{"compound": "tetragonal HfMoN", "space_group": "P4/nmm, tetragonal", "method": "r2SCAN", "volumetric mass density [g/cc]": 12.15, "signed distance to the hull of all other phases (positive above) [meV/atom]": 35, "cohesive energy per atom [eV/atom]": 6.87, "D(E_F) [per eV per atom]": 0.35}